At the r2SCAN+rVV10 level, the band of the antisymmetric N-H stretch of weakly hydrogen-bonded NH2 bonded to Si (one mode per cell) at the reacting site after the step N-H* + HfCp(NMe2)3 → N-Hf(C5H5)(NMe2)2* + HNMe2 on (0001) surface of β-Si3N4 bearing 6.0 NH2 and 6.0 NH per square nanometer (1.5 nm² cell) (remark: such values missed their lab check in r2SCAN+rVV10; the product may have lower forms; rough for a hydrogen-bonded group) shows a 0→1 transition wavenumber (Morse oscillator estimate) of 3439 cm⁻¹.

According to r2SCAN+rVV10, the band of the O-H stretch of weakly hydrogen-bonded OH bonded to Si (the lower in wavenumber of 2 such; one mode per cell) at the reacting site after the step O-H* + MoOCl4 → O-MoOCl3* + HCl on α-cristobalite SiO2(101) with a single-silanol density of 4.9 nm⁻² (1.6 nm² cell) (remark: such values missed their lab check in r2SCAN+rVV10; the product may have lower forms; rough for a hydrogen-bonded group) has a 0→1 transition wavenumber (Morse oscillator estimate) of 3460 cm⁻¹.